PBEsol run on ZnNiCoZr in F-43m, no. 216, neutral Ni_{Co}, supercell size: 32 atoms finished: density of states within about 0.4 eV of the Fermi level = 0.738 states/eV per atom, spin polarisation near the Fermi level = 3.91 %